Computed values

At the AM05 level, Ti3Co2Ir3 (P-62m, No. 189) (-1.2% uniaxial strain along [0001]) shows a density of states within about 0.2 eV of the Fermi level of 0.977 states/eV per atom. At the GGA-PBEsol level, Zr2As (I4/mmm, No. 139) (-1% uniaxial strain along [001]) shows a density of states within about 0.2 eV of the Fermi level of 0.592 states/eV per atom, an energy relative to the unstrained cell of 1.240 meV/atom and a uniaxial stress, positive in tension of -2.307 GPa. At the OFR2 level, Ti3VAl2N2 (P3m1, No. 156) shows a density of states within about 0.2 eV of the Fermi level of 0.539 states/eV per atom. At the LDA level, Zr2HfIn3 (P4/mmm, No. 123) shows a density of states within about 0.2 eV of the Fermi level of 0.627 states/eV per atom. At the r²SCAN level, CuNb2Sb3 (P-4m2, No. 115) (-1.5% uniaxial strain along [001]) shows a density of states within about 0.2 eV of the Fermi level of 0.520 states/eV per atom, an energy relative to the unstrained cell of 2.526 meV/atom and a uniaxial stress, positive in tension of -2.897 GPa. According to GGA-PBEsol, Sc3ZrO (Pm-3m, No. 221) (on the lattice of Y3ZrO) has a density of states within about 0.2 eV of the Fermi level of 1.777 states/eV per atom. According to rVV10, IrOI2 (Immm, No. 71) has a density of states within about 0.2 eV of the Fermi level of 0.705 states/eV per atom and a mean Fermi velocity of 4.595 10⁵ m/s. At the BEEF-vdW level, Nb6Cr (C2/m, No. 12) (+1% uniaxial strain along [100]) shows a density of states within about 0.2 eV of the Fermi level of 1.347 states/eV per atom, an energy relative to the unstrained cell of 0.496 meV/atom and a uniaxial stress, positive in tension of 0.974 GPa. According to BEEF-vdW, NiAs-type AlAs (-1% uniaxial strain along [0001]) has a density of states within about 0.2 eV of the Fermi level of 0.181 states/eV per atom, a mean Fermi velocity of 7.065 10⁵ m/s, an energy relative to the unstrained cell of 0.531 meV/atom and a uniaxial stress, positive in tension of -1.243 GPa. At the BEEF-vdW level, SrMg4Sc (F-43m, No. 216) (+2.4% uniaxial strain along [110], other dimensions held) shows a density of states within about 0.2 eV of the Fermi level of 0.887 states/eV per atom, an energy relative to the unstrained cell of 3.009 meV/atom and a uniaxial stress, positive in tension of 1.422 GPa. At the r²SCAN+D3(BJ)-ATM level, La2SbSe (R-3m, No. 166) shows a density of states within about 0.2 eV of the Fermi level of 0.424 states/eV per atom and a mean Fermi velocity of 5.822 10⁵ m/s. According to mBEEF, orthorhombic NiGe (Pnma, No. 62) has a density of states within about 0.2 eV of the Fermi level of 0.305 states/eV per atom. At the HSE level, PtZn3 (P-6m2, No. 187) shows a density of states within about 0.2 eV of the Fermi level of 0.271 states/eV per atom and a mean Fermi velocity of 8.578 10⁵ m/s. According to r²SCAN-L, Au3Ag (Pmm2, No. 25) (at 4.5 GPa) has a density of states within about 0.2 eV of the Fermi level of 0.318 states/eV per atom and a mean Fermi velocity of 10.87 10⁵ m/s. At the r²SCAN+SOC level, CoAlGe (P4/nmm, No. 129) (+2% biaxial strain in the (110) plane, other dimensions held) shows a density of states within about 0.2 eV of the Fermi level of 0.336 states/eV per atom, a largest spin moment on one atom of 0.692 μB and a largest orbital moment on one atom, in size of 0.027 μB. According to r²SCAN, GaIn3As4 (P-3m1, No. 164) (+4.5% shear strain between [1-100] and [0001]) (remark: doubtful) has a density of states within about 0.2 eV of the Fermi level of 0.372 states/eV per atom. At the r²SCAN level, TiGe (Cmcm, No. 63) shows a density of states within about 0.2 eV of the Fermi level of 0.479 states/eV per atom, a Drude plasma energy (mean over directions) of 2.813 eV and a resistivity times mean free path, ρλ (mean over directions) of 21.61 10⁻¹⁶ Ω m². At the SG4 level, Zr3AlC2N2 (P3m1, No. 156) shows a density of states within about 0.2 eV of the Fermi level of 0.238 states/eV per atom. At the SCAN level, NiAlAs (F-43m, No. 216) (on the lattice of NiAlP) shows a density of states within about 0.2 eV of the Fermi level of 0.181 states/eV per atom, a mean Fermi velocity of 5.840 10⁵ m/s and a largest spin moment on one atom of 0.000 μB. According to r²SCAN+D3(BJ), Ti3S2Se4 (P3m1, No. 156) has a density of states within about 0.2 eV of the Fermi level of 0.203 states/eV per atom. At the MS0 level, NbRu2Al (Fm-3m) (+1% biaxial strain in the (001) plane) shows a density of states within about 0.2 eV of the Fermi level of 0.033 states/eV per atom, an energy relative to the unstrained cell of 4.176 meV/atom and a mean in-plane stress, positive in tension of 4.846 GPa. According to LDA+SOC, Sc3CuIn2Al3 (P-62m, No. 189) has a density of states within about 0.2 eV of the Fermi level of 0.534 states/eV per atom. According to revTPSS, Ta2Ti3Ir (R-3m, No. 166) has a density of states within about 0.2 eV of the Fermi level of 0.897 states/eV per atom. At the PBEsol+SOC level, Pd5Zn (Cmmm) shows a density of states within about 0.2 eV of the Fermi level of 1.075 states/eV per atom. At the LDA level, Hf3CN2 (I4/mmm, No. 139) shows a density of states within about 0.2 eV of the Fermi level of 0.236 states/eV per atom. According to optB88-vdW, Nb7Au (P4/mmm) (at 8 GPa) has a density of states within about 0.2 eV of the Fermi level of 0.888 states/eV per atom. According to GGA-PBEsol, HfTiMnAu (P4mm) has a density of states within about 0.2 eV of the Fermi level of 0.799 states/eV per atom, a mean Fermi velocity of 3.398 10⁵ m/s, a shear modulus (Hill average) of 45.34 GPa, a Young's modulus (Hill average) of 124.9 GPa, an elastic constant C11 of 261.8 GPa and an elastic constant C12 of 99.85 GPa. According to LDA, CsWBr6 (R-3m, No. 166) (+4.5% biaxial strain in the (0001) plane, other dimensions held) has a density of states within about 0.2 eV of the Fermi level of 1.136 states/eV per atom, an energy relative to the unstrained cell of 20.86 meV/atom and a mean in-plane stress, positive in tension of 2.040 GPa. According to r²SCAN, NaCl-type CdSe (+2% biaxial strain in the (001) plane) has a density of states within about 0.2 eV of the Fermi level of 0.165 states/eV per atom, a mean Fermi velocity of 3.038 10⁵ m/s, an energy relative to the unstrained cell of 6.789 meV/atom and a mean in-plane stress, positive in tension of 2.254 GPa. According to HSE, TiPdIn (Cmcm, No. 63) has a density of states within about 0.2 eV of the Fermi level of 0.363 states/eV per atom, a spin polarisation near the Fermi level of -3.72 % and a largest spin moment on one atom of 0.702 μB. At the SOGGA11 level, ZrRh2Li (P4/mmm) (+3.6% shear strain between [110] and [001]) shows a density of states within about 0.2 eV of the Fermi level of 0.479 states/eV per atom, a mean Fermi velocity of 4.821 10⁵ m/s, an energy relative to the unstrained cell of 3.725 meV/atom and a shear stress of 2.217 GPa. According to N12-SX, TaCr2 (Fd-3m) has a density of states within about 0.2 eV of the Fermi level of 0.477 states/eV per atom.